r2SCAN+rVV10 predicts that Ba₄SbAsCl₂ (P2/m, No. 10) has an electrons per atom (filled shells, Ba 5p) of 6.0, a band centre from the valence band top (filled shells, Ba 5p) of -13.26 eV, an electrons per atom (filled shells, Sb 5s) of 1.8, a band centre from the valence band top (filled shells, Sb 5s) of -7.36 eV, an electrons per atom (filled shells, Sb 5p) of 5.0 and a band centre from the valence band top (filled shells, Sb 5p) of -0.54 eV. r2SCAN meta-GGA gives Ho₆Zn₂₃ (Fm3̄m, No. 225) an electrons per atom (filled shells, Ho 5d) of 2.9, a band centre from the Fermi level (filled shells, Ho 5d) of -2.07 eV, an electrons per atom (filled shells, Zn 3d) of 10 and a band centre from the Fermi level (filled shells, Zn 3d) of -7.69 eV. r2SCAN+rVV10 gives C₁₂H₁₆CdK₂N₁₂O₁₆ (C2/m, No. 12) an electrons per atom (filled shells, K 3p) of 6.0, a band centre from the valence band top (filled shells, K 3p) of -10.39 eV, an electrons per atom (filled shells, Cd 4d) of 10, a band centre from the valence band top (filled shells, Cd 4d) of -5.50 eV, an electrons per atom (filled shells, C 2p) of 1.8 and a band centre from the valence band top (filled shells, C 2p) of -6.32 eV. r2SCAN meta-GGA gives Ca₂Ni₃ZnSi₄ (P4̄m2, No. 115) an electrons per atom (filled shells, Ni 3d) of 8.9, a band centre from the Fermi level (filled shells, Ni 3d) of -2.24 eV, an electrons per atom (filled shells, Zn 3d) of 9.9, a band centre from the Fermi level (filled shells, Zn 3d) of -7.68 eV, an electrons per atom (filled shells, Si 3p) of 3.4 and a band centre from the Fermi level (filled shells, Si 3p) of -3.24 eV. r2SCAN meta-GGA gives Mg24Zr5 (I-43m) an electrons per atom (filled shells, Zr 4d) of 3.6 and a band centre from the Fermi level (filled shells, Zr 4d) of -1.15 eV. r2SCAN+rVV10 predicts that Rb2TlTaSe4 (I-42m) has an electrons per atom (filled shells, Se 4p) of 4.7 and a band centre from the valence band top (filled shells, Se 4p) of -1.40 eV. r2SCAN meta-GGA gives VW₃Cr₄ (P4/mmm, No. 123) an electrons per atom (filled shells, V 3d) of 3.8, a band centre from the Fermi level (filled shells, V 3d) of -1.65 eV, an electrons per atom (filled shells, W 5d) of 4.9, a band centre from the Fermi level (filled shells, W 5d) of -2.95 eV, an electrons per atom (filled shells, Cr 3d) of 5.2 and a band centre from the Fermi level (filled shells, Cr 3d) of -2.04 eV. r2SCAN meta-GGA gives Co₃Ni (P4/mmm, No. 123) an electrons per atom (filled shells, Co 3d) of 7.7, a band centre from the Fermi level (filled shells, Co 3d) of -3.00 eV, an electrons per atom (filled shells, Ni 3d) of 8.8 and a band centre from the Fermi level (filled shells, Ni 3d) of -2.43 eV. r2SCAN+rVV10 gives C₅H₇CdCl₂NO₂ (P2₁2₁2₁, No. 19) an electrons per atom (filled shells, N 2p) of 2.6, a band centre from the valence band top (filled shells, N 2p) of -6.79 eV, an electrons per atom (filled shells, H 1s) of 0.6, a band centre from the valence band top (filled shells, H 1s) of -5.97 eV, an electrons per atom (filled shells, Cd 4d) of 10 and a band centre from the valence band top (filled shells, Cd 4d) of -6.25 eV. r2SCAN+U gives Li4Ni3Ti3Sn2O16 (P1) an electrons per atom (filled shells, Sn 5p) of 0.9, a band centre from the valence band top (filled shells, Sn 5p) of -4.58 eV, an electrons per atom (filled shells, O 2p) of 5.0 and a band centre from the valence band top (filled shells, O 2p) of -3.06 eV. r2SCAN meta-GGA gives Ga₅P₃Te₂S (Pmm2, No. 25) an electrons per atom (filled shells, Ga 4s) of 1.1, a band centre from the valence band top (filled shells, Ga 4s) of -7.40 eV, an electrons per atom (filled shells, Ga 4p) of 1.8, an electrons per atom (filled shells, P 3p) of 3.7, a band centre from the valence band top (filled shells, P 3p) of -3.50 eV and an electrons per atom (filled shells, Te 5s) of 1.7. r2SCAN meta-GGA gives Fe₂VTe₄ (C2/m, No. 12) an electrons per atom (filled shells, Te 5p) of 4.5 and a band centre from the Fermi level (filled shells, Te 5p) of -3.20 eV.